Simulation summary

CsNi2SiO3(AsO4) (No. 148) was studied in HSE06, where its calculated direct band gap equals 4.66 eV, its density equals 4.89 g cm⁻³ and its formation energy with respect to competing phases equals 86 meV/atom. ZrOS (No. 198) was studied in HSE06, where its calculated direct band gap equals 4.24 eV and its calculated band-gap energy (incl. SOC) equals 3.49 eV. Lu2Os2O7 (No. 227) was studied in r2SCAN, where its calculated direct band gap equals 0.29 eV. HfGeSe4 (No. 14) was studied in HSE06, where its calculated direct band gap equals 1.39 eV.